Simulation summary

When LiPaO3 in Cmcm is calculated with r2SCAN, the ΔE_f is -3.43 eV atom⁻¹.

When CaO2Ti in P-6m2 is calculated with r²SCAN+U, the ΔE_f is -2.80 eV atom⁻¹.

We ran HSE06 on COSc2 in Fd-3m and found that its ΔE_f is -2.02 eV atom⁻¹.

When YTa2NbO6 in Cmcm is calculated with PBEsol, the ΔE_f is -2.85 eV atom⁻¹.

We ran r2SCAN on MgAgAs in F-43m and found that its ΔE_f is -0.26 eV atom⁻¹.

We ran r²SCAN+U on BiVWO6 in Pna21 and found that its ΔE_f is -2.12 eV atom⁻¹.

We ran r2SCAN on AgLaP4S12Sn2 in P1 and found that its ΔE_f is -0.65 eV atom⁻¹.

When O12Sc2W3 in P2_13 is calculated with r2SCAN, the ΔE_f is -2.79 eV atom⁻¹. Measurements on O12Sc2W3 (Pbcn) find a formation enthalpy of -4657 kJ/mol, or -2.839 eV/atom.

We ran r2SCAN on In3O14Sb2Y3 in C2/m and found that its ΔE_f is -2.51 eV atom⁻¹.

When K2MnV2O7 in P42/mnm is calculated with r²SCAN+rVV10, the ΔE_f is -2.49 eV atom⁻¹.

When Cu2Se in P42_12 is calculated with r²SCAN+rVV10, the ΔE_f is -0.09 eV atom⁻¹. As measured, Cu2Se (phase not stated) has a formation enthalpy of -59.4 kJ/mol (298 K).

When Al2NbV in P4/mmm is calculated with r2SCAN, the ΔE_f is -0.33 eV atom⁻¹.

We ran r2SCAN on Ga2PtTe2 in R-3m and found that its ΔE_f is -0.37 eV atom⁻¹.

When NZP-type CaO24P6Zr4 is calculated with r2SCAN, the ΔE_f is -3.02 eV atom⁻¹.

We ran r²SCAN+rVV10 on AsCuLiP3 in P-1 and found that its ΔE_f is -0.29 eV atom⁻¹.

We ran r²SCAN+rVV10 on As2BaBe8P4 in Immm and found that its ΔE_f is -0.46 eV atom⁻¹.

We ran r2SCAN on AlCd2CuTe4 in I-42m and found that its ΔE_f is -0.48 eV atom⁻¹.

We ran rev-vdW-DF2 on AsBiSTe2 in R3m and found that its ΔE_f is -0.14 eV atom⁻¹.

When Cd2F7Ga in C2/m is calculated with r2SCAN, the ΔE_f is -2.58 eV atom⁻¹.

We ran r2SCAN on antiferroelectric O3PbZr and found that its ΔE_f is -2.71 eV atom⁻¹.

We ran r2SCAN on AlNbO3 in Pmn2_1 and found that its ΔE_f is -2.90 eV atom⁻¹.

When AlRbTe2 in I4/mcm is calculated with r²SCAN+rVV10, the ΔE_f is -0.96 eV atom⁻¹.

When Tm2NiGe6 in Cmce is calculated with r2SCAN, the ΔE_f is -0.56 eV atom⁻¹.

When AcCoC2 in P41 is calculated with r2SCAN, the ΔE_f is -0.18 eV atom⁻¹.